Simulation summary

compound	symmetry	system	theory	remark	result
Rb2ScAgCl6	P4/mmm	+3% uniaxial strain along [110]	HSE06	-	calculated E_gap 3.21 eV
Cs2Ge2Cl3Br3	P-4m2	at 1 GPa	PBEsol	-	calculated lowest direct bandgap 0.629 eV
tetragonal strontium hafnate	P4/mbm	+0.75% strain applied along the [110] axis	CHGNet 0.3.0+D3(BJ) (machine-learned potential)	-	ΔE vs. the undeformed cell 0.590 meV/atom; applied uniaxial stress (σ > 0 for tension) 1.792 GPa
Hf3N2O3	Cmcm	at 2 GPa	PBE	-	conduction-band effective mass 0.91 mₑ
cubic barium chloride	Fm-3m	-0.75% strain applied along the [001] axis	LDA	-	calculated lowest direct bandgap 5.286 eV
rhombohedral Mn3FeSi4	R3	-	PBEsol	-	cell parameter a 6.306 Å; lattice constant c 7.691 Å; ρ_calc 6.264 g cm⁻³; nearest-neighbor distance averaged over all atoms 2.257 Å
tetragonal silicon dioxide	I4/mmm	under 6 GPa	PBE	doubtful	direction-averaged hole mass mh (harmonic mean) 1.883 mₑ
tetragonal Ga4PAs2Sb	I-42m	-	PBEsol	-	cell volume per atom 23.3 A^3/atom